barium lead oxide Ba₃PbO (space group Imma, No. 74); r2SCAN; ΔEf: -1.61 eV per atom
YNi₃ intermetallic (space group P3m1, No. 156); r2SCAN; ΔEf: -0.31 eV per atom